* alpha-KHF₂: PBE+D3 (remark: the highest of several in any direction) LO phonon at Γ 1762 cm⁻¹
* cubic perovskite ZrBaO₃: vdW-DF2 (remark: the highest polar mode's) TO phonon at Γ 466 cm⁻¹